DFT results

Task: estimate the r2SCAN+rVV10 with HSE06 band edges result for cubic In$_2$O$_3$(110) covered by B20 PdGa(110) (remark: this method failed a lab check: a barrier's change between two metals on one substrate).
Answer: electron barrier height -0.34 eV and hole barrier height 2.94 eV

Task: estimate the r2SCAN+rVV10 result for an orthorhombic Ta$_3$N$_5$(110)/monoclinic ScAl$_3$N$_4$(010) [wurtzite (11-20)] stack.
Answer: separation work 1.95 J/m², shortest nearest-neighbour distance across the interface 1.86 angstrom and interface dipole barrier 1.37 eV